Simulation summary

LDA (VWN) predicts that SnTe$_{2}$ in P6$_{3}$mc (-1% isotropic strain within the (0001) plane) has a near-Fermi-level density of states (DOS, window half-width ≈ 0.2 eV) of 0.529 states/eV per atom. DFT (r2SCAN) predicts that CaEuMg4Cu4 in P-1 has a near-Fermi-level density of states (DOS, window half-width ≈ 0.2 eV) of 0.632 states/eV per atom, a spin polarization around the Fermi energy of 30.77 % and a maximum spin magnetic moment on a single atom of 6.512 μB.